DFT results

Crystal	Symmetry	System	Theory	Strain energy [meV/atom]	Longitudinal stress in uniaxial tension (+) or compression (−) [GPa]
SnSi₂O₆	C2	uniaxial [100] strain of +3%	DFT (PBEsol)	1.575	1.250